{"compound": "GaBN2", "space_group": "No. 39", "system": "P = 4 GPa", "method": "DFT (LDA)", "remark": "doubtful", "directionally averaged hole effective mass (harmonic mean) [m0]": 1.010}
{"compound": "Mg2CuAlSe4", "space_group": "No. 121", "method": "DFT-PBEsol", "directionally averaged hole effective mass (harmonic mean) [m0]": 0.600, "arithmetic mean of the Voigt and Reuss shear moduli [GPa]": 19.58, "polycrystalline Young's modulus (Hill) [GPa]": 52.83, "second-order elastic constant C11 [GPa]": 73.06, "second-order elastic constant C12 [GPa]": 50.42}
{"compound": "rhombohedral S", "method": "MGGAC", "remark": "doubtful", "directionally averaged hole effective mass (harmonic mean) [m0]": 3.074}
{"compound": "PbClI", "space_group": "No. 62", "method": "rev-vdW-DF2", "remark": "doubtful", "directionally averaged hole effective mass (harmonic mean) [m0]": 1.695}
{"compound": "C4H3IN2", "space_group": "Pnma", "method": "rVV10", "directionally averaged hole effective mass (harmonic mean) [m0]": 1.623, "arithmetic mean of the Voigt and Reuss shear moduli [GPa]": 5.83, "polycrystalline Young's modulus (Hill) [GPa]": 15.50, "Poisson's ratio (Voigt–Reuss–Hill average)": 0.328}
{"compound": "BaCaNH", "space_group": "No. 186", "system": "+2.4% strain along [0001], no Poisson relaxation", "method": "DFT (r2SCAN)", "remark": "doubtful: two programs disagree under PBEsol", "directionally averaged hole effective mass (harmonic mean) [m0]": 1.872}
{"compound": "HgZn3S2Se2", "space_group": "No. 25", "method": "HLE17", "directionally averaged hole effective mass (harmonic mean) [m0]": 0.438}
{"compound": "Sr3In2O6", "space_group": "No. 139", "method": "HLE16", "directionally averaged hole effective mass (harmonic mean) [m0]": 1.475}
{"compound": "Be6CdHgTe8", "space_group": "No. 216", "method": "DFT (LDA)", "directionally averaged hole effective mass (harmonic mean) [m0]": 0.281}
{"compound": "Ag2CdSiSe4", "space_group": "No. 31", "method": "DFT (LDA)", "remark": "doubtful: the gap is so narrow that the bands may be inverted", "directionally averaged hole effective mass (harmonic mean) [m0]": 0.678}
{"compound": "Ge2AlTaO6", "space_group": "No. 148", "method": "rev-vdW-DF2", "directionally averaged hole effective mass (harmonic mean) [m0]": 0.630}
{"compound": "C4H10N2O2", "space_group": "No. 62", "system": "(100) biaxial strain, ε = +0.8%", "method": "r2SCAN+D3(BJ)", "directionally averaged hole effective mass (harmonic mean) [m0]": 3.204}